- beta-ZrF4 (-111), reaction Zr(NMe2)2* + F* + Ga(NMe2)3(g) → Zr(NMe2)3* + GaF(NMe2)2(g) at a top Zr atom (originally bonded to 6 F), 1.80 nm² cell: rev-vdW-DF2//r2SCAN+rVV10 (remark: not checked against measurements; a state may be metastable) reaction energy of the ligand's uptake 0.59 eV